Simulation summary

Within DFT-r2SCAN, the recoil ejection of RuCl from the surface of surface obtained by adding 7.9 Cl atoms per nm² to bare Ru(0001) (kick along the outward normal to the group fragment of 1 Ru and 1 Cl as a whole with ligands that it shared with its neighbours, which has 9 Ru-Ru, 2 Ru-Cl and 2 Cl-Ru bonds to the surface and whose Ru lies 2.09 Å below the highest atom, 0.76 nm² cell at 0 K) is found to have an average Ru–Ru bond distance to the substrate before the kick of 2.67 Å, a ⟨d(Ru-Cl)⟩ to the surface before the kick of 2.90 Å, a ⟨d(Cl-Ru)⟩ to the surface before the kick of 2.45 Å, a Ru-Cl interatomic distance within the group, before the kick of 2.63 Å, a net Bader (AIM) charge on the group in the pre-recoil state of -0.21 e and an initial Bader charge of the Ru recoil atom of 0.23 e.